DFT results

Ti2Ru5SiB2 (space group No. 127)
functional: r2SCAN
free-carrier plasma energy without interband screening: 3.40 eV
minimum Drude plasma frequency over polarization directions: 2.06 eV
lowest-energy plasmon: 23.97 eV
solar absorptance αs (opaque): 47 %
T_vis of a 10 nm film: 16 %
width of the hyperbolic region: 0.00 eV

barium gold tin phosphide Ba2Au2SnP (space group No. 187)
functional: r2SCAN
5p-projected electron count per Ba site in the occupied bands: 6.0
mean energy of the filled barium 5p states measured from the Fermi level: -13.56 eV
5d-projected electron count per Au site in the occupied bands: 9.7
mean energy of the filled gold 5d states measured from the Fermi level: -4.57 eV
5s-projected electron count per Sn site in the occupied bands: 1.7
mean energy of the filled tin 5s states measured from the Fermi level: -7.02 eV

Pd-Cu-Ag compound Pd2Cu2Ag3 (space group No. 65)
functional: r2SCAN
average volume per atom: 15.0 Å³ per atom

SrGe2 (strontium digermanide) (space group No. 186)
functional: r2SCAN
reflectance at 450 nm: 49 %
reflectance at 550 nm: 44 %
reflectance at 633 nm: 45 %
reflectance at 650 nm: 45 %

PtGeS4 (space group No. 12)
functional: r²SCAN+rVV10
bulk elastic modulus: 47 GPa

copper cobalt fluoride Cu2CoF6 (space group No. 2)
functional: r²SCAN+U
electric field gradient (EFG) Vzz at cobalt nuclei: 8.47 ×10²¹ V/m²
electric field gradient asymmetry η at the cobalt nucleus: 0.41
absolute value of eQV_zz/h at the cobalt nucleus: 86.0 MHz
frequency of the uppermost Co NQR line: 18.1 MHz

Hf-In-Al compound Hf5In4Al (space group No. 123)
functional: r2SCAN
bulk elastic modulus: 108 GPa

cesium zinc neptunium selenide CsZnNpSe3 (space group No. 63)
functional: r²SCAN+rVV10
energy above the convex hull: 0.0 meV per atom
cohesive energy of the solid: 4.07 eV per atom
density: 6.00 g/cc
formation energy per atom including spin-orbit coupling: -1.458 eV per atom

La-Sc-In compound LaScIn6 (space group No. 123)
functional: r2SCAN
remark: metallic, and in good metals electrons carry most of the heat
Pugh ratio (K/G): 2.11
longitudinal wave velocity: 3.64 km/s
speed of sound (transverse waves): 1.96 km/s
Debye velocity: 2.19 km/s
TD: 223 K
amorphous limit of the lattice thermal conductivity: 0.49 W m-1 K-1

NiSn2 (space group P-1)
functional: r2SCAN
wavelength of the dip in R(λ): 490 nm
reflectivity at the dip: 57 %

lithium lanthanum aluminum oxide LiLa4AlO8 (space group No. 65)
functional: r²SCAN shifted to the HSE06 gap
photon energy at which the direct absorption coefficient reaches 1 μm⁻¹: 5.35 eV
calculated absorption edge offset above Eg: 1.64 eV
photon energy at which the direct absorption coefficient reaches 10 μm⁻¹: 5.92 eV
α at 589 nm (direct transitions only): 0.00 per μm
η_max of an ideal 0.5 μm thick solar cell (direct transitions only): 0.0 %

lanthanum iron iridium germanide La2Fe3IrGe4 (space group No. 115), Mössbauer hyperfine parameters of 193Ir
functional: r2SCAN
Ir isomer shift δ (vs. Ir metal): -0.22 mm/s

calcium iridium germanide CaIr2Ge2 (space group No. 139)
functional: r2SCAN
absolute value of eQV_zz/h at the germanium nucleus: 18.1 MHz
frequency of the uppermost Ge NQR line: 3.02 MHz

La-Ag-Zn compound LaAgZn2 (space group No. 225)
functional: r2SCAN
shortest Ag–Zn bond length: 2.99 Å
shortest La–Zn bond length: 2.99 Å

Ag2SiSe3 (space group Cmc21)
functional: r²SCAN + SOC
spin splitting of the valence band: 26 meV
linear spin-splitting coefficient for holes: 0.15 eV Å
spin-orbit-induced spin splitting in the conduction band: 0.00 meV

Sc-Ag-Au compound Sc3AgAu2 (space group No. 123)
functional: r2SCAN
Fermi-level density of states g(EF) in the presence of SOC: 0.66 per eV per atom

hafnium indium aluminum nitride Hf4InAlN2 (space group No. 187)
functional: r2SCAN
elastic stiffness constant C11: 308 GPa
elastic stiffness constant C12: 79.5 GPa
elastic stiffness constant C13: 103 GPa
elastic stiffness constant C33: 267 GPa
elastic stiffness constant C44: 115 GPa

Li2EuGeSe2S2 (space group C2)
functional: r2SCAN
average atomic basin volume of lithium from Bader analysis: 3.9 Å^3
average atomic basin volume of europium from Bader analysis: 21.4 Å^3
average atomic basin volume of germanium from Bader analysis: 13.4 Å^3
average atomic basin volume of selenium from Bader analysis: 35.4 Å^3
average atomic basin volume of sulfur from Bader analysis: 32.1 Å^3

VOF3 (vanadium oxytrifluoride) (space group No. 29)
functional: r²SCAN+rVV10
electric field gradient (EFG) Vzz at vanadium nuclei: 9.82 ×10²¹ V/m²
electric field gradient asymmetry η at the vanadium nucleus: 0.69
absolute value of eQV_zz/h at the vanadium nucleus: 12.3 MHz
frequency of the uppermost V NQR line: 2.51 MHz
electric field gradient (EFG) Vzz at oxygen nuclei: 4.18 ×10²¹ V/m²
electric field gradient asymmetry η at the oxygen nucleus: 0.71

Yb-Au-In compound YbAu2In4 (space group No. 11)
functional: r2SCAN
average partial charge on ytterbium by Bader partitioning: 1.39 e
average partial charge on gold by Bader partitioning: -1.24 e
average partial charge on indium by Bader partitioning: 0.27 e

lithium cerium uranium sulfide Li3Ce2US6 (space group No. 12)
functional: r2SCAN
spacing between the uppermost valence band and the next one of like spin: 0.00 eV

bismuth neptunium oxide Bi6NpO12 (space group No. 148)
functional: r²SCAN+U
net magnetization: 0.05 μB/atom

Au2GeP2 (space group No. 12)
functional: r2SCAN
maximum ρλ over the transport axes: 38.9 ×10⁻¹⁶ Ω m²

Sc2VO4(AsO4) (space group I-4m2)
functional: HSE06
calculated Eg: 4.77 eV

C10H8CdClN3O2 (space group No. 2)
functional: r²SCAN+rVV10
4d-projected electron count per Cd site in the occupied bands: 10
normalized first moment of the occupied Cd 4d projected density of states about the VBM: -6.71 eV
2p-projected electron count per C site in the occupied bands: 2.7
normalized first moment of the occupied C 2p projected density of states about the VBM: -5.12 eV
2p-projected electron count per O site in the occupied bands: 4.7
normalized first moment of the occupied O 2p projected density of states about the VBM: -2.97 eV

CsPdNpTe3 (space group P21/m)
functional: r²SCAN+rVV10
mean energy of the filled neptunium 5f states measured from the Fermi level: -1.01 eV
5s-projected electron count per Te site in the occupied bands: 1.7
mean energy of the filled tellurium 5s states measured from the Fermi level: -10.86 eV
5p-projected electron count per Te site in the occupied bands: 4.4
mean energy of the filled tellurium 5p states measured from the Fermi level: -2.35 eV

La2ZnSi3 (space group P-6m2)
functional: r2SCAN
orbital-resolved DOS at EF for La 5d (eV⁻¹ per La atom): 0.29
orbital-resolved DOS at EF for La 4f (eV⁻¹ per La atom): 0.052
orbital-resolved DOS at EF for Zn 3d (eV⁻¹ per Zn atom): 0.004
orbital-resolved DOS at EF for Si 3p (eV⁻¹ per Si atom): 0.11

lithium thallium mercury telluride LiTlHgTe2 (space group No. 12)
functional: r²SCAN+rVV10
electron effective mass along b: 0.12 m₀
electron effective mass along c: 0.34 m₀
electron effective mass m* parallel to the reciprocal axis a*: 1.5 m₀

Sr-Ca-Al compound Sr3CaAl8 (space group No. 156)
functional: r2SCAN
E_form: -0.28 eV per atom

ScCr2VO6 (space group R3)
functional: r²SCAN+U
shear modulus G: 99.3 GPa
Young's modulus E: 259 GPa
Poisson's ratio σ: 0.30
density: 4.78 g/cc
B: 216 GPa
universal elastic anisotropy index: 0.07

Hf-Ir compound HfIr (space group No. 11)
functional: r2SCAN
average atomic basin volume of hafnium from Bader analysis: 12.6 Å^3
average atomic basin volume of iridium from Bader analysis: 22.6 Å^3

Co-Rh-Ir compound Co2RhIr (space group No. 119)
functional: r2SCAN
average volume per atom: 12.6 Å³ per atom